Simulation summary

RaAs2O6 (P-31m), neutral O vacancy, 27-atom cell, from the pure elements by optB88-vdW (remark: doubtful: it includes the strain energy of another functional's geometry) -> formation enthalpy 3.61 eV